DFT results

Within rev-vdW-DF2 on r2SCAN+rVV10 geometries, the reaction Si-O + H2 → Si-H + H-O of one molecule with one Si-O bond in densified a-SiO$_2$ (one typical bond, r = 1.62 Å, θ(Si–O–Si) = 137°, nearest neighbors of attacked Si: 4 O, of leaving O: 2 Si) (remark: barely checked against measurements; the glass is a bond-switching model; probably about 0.2 eV too low, to judge by coupled cluster on molecules) is found to have a ΔE‡ (relative to the separated gas molecule and glass) of 2.68 eV and a reaction barrier measured from the molecule's most stable state beside the bond of 2.24 eV.